Simulation summary

(111)-oriented Si slab with one Si-H bond per top atom, to which 5.2 HF per nm² is then added, recoil ejection of H from the surface, kick along the outward normal to the H atom, which has 1 H-Si bond to the surface and lies 1.44 Å below the highest atom, 1.15 nm² cell at 0 K
functional: r2SCAN molecular dynamics
remark: this method missed its lab check on differences between elements' cohesive energies
threshold recoil energy: 4.06 eV
ratio of the threshold recoil energy to the frozen-atom removal energy: 1.09

fluorinated monoclinic HfO2(-111), with 18.3 F per nm², recoil ejection of HfF from the surface, kick along the outward normal to the group HfF as a whole, which has 4 Hf-O and 4 Hf-F bonds to the surface and whose Hf lies 2.02 Å below the highest atom, 1.31 nm² cell at 0 K
functional: r2SCAN molecular dynamics
remark: not checked against measurements; it probably comes clear as an ion, and the cost of making it neutral is counted; may be off, as the trajectory didn't conserve energy well; it passes close to another atom; the threshold for a recoil of one of its atoms alone could be quite different
threshold recoil energy (at which the Hf leaves as HfF3): 12.2 eV

aluminum (110) (clean starting surface, added oxygen coverage 6.7 nm⁻²), recoil ejection of Al from the surface, kick along the outward normal to the Al atom, which has 7 Al-Al and 4 Al-O bonds to the surface and lies 1.75 Å below the highest atom, 0.90 nm² cell at 0 K
functional: r2SCAN molecular dynamics
remark: this method missed its lab check on differences between elements' cohesive energies
threshold recoil energy: 8.45 eV
ratio of the threshold recoil energy to the frozen-atom removal energy: 0.94